Simulation summary

Task: estimate the PET-OMat-S (machine-learned potential) result for Cu2InGaS4 (space group I-4) (remark: without LO-TO splitting).
Answer: ω$_{max}$(Γ) 323 cm-1

Q: What does DFT (PBEsol) give for orthorhombic ZrTiVN$_3$ (space group Imm2, #44)?
A: The density ρ is 6.468 g/cm³, the mean NN distance is 2.092 angstrom, the cell parameter a is 3.029 angstrom, the b lattice parameter is 4.315 angstrom, the c lattice constant is 9.117 angstrom and the mean distance d$_{avg}$ of the 6 nearest atoms from the V site is 2.134 angstrom.